Calculated properties

Crystal & Space group & System & Method & Remark & Mean defect-induced phonon scattering rate at 2 THz [ns⁻¹] & Mean defect-induced phonon scattering rate at 3 THz [ns⁻¹] & Mean defect-induced phonon scattering rate at 4 THz [ns⁻¹] & Mean defect-induced phonon scattering rate at 6 THz [ns⁻¹] & Mean defect-induced phonon scattering rate at 8 THz [ns⁻¹] & Mean defect-induced phonon scattering rate at 12 THz [ns⁻¹] \\
\hline
3C-SiC & F-43m & Mo on C's site, charge +2, Mo relaxed off the site, no free-carrier scattering, 1e20 defects/cm³ & PBEsol (partly with r2SCAN force constants) + T-matrix and Boltzmann transport & the same calculation in r2SCAN missed its lab check on dopants that give free carriers; the defect's scattering is probably a little low; from a small supercell, whose images affect the defect strongly & 2.1 & 60 & 300 & 140 & 180 & 160 \\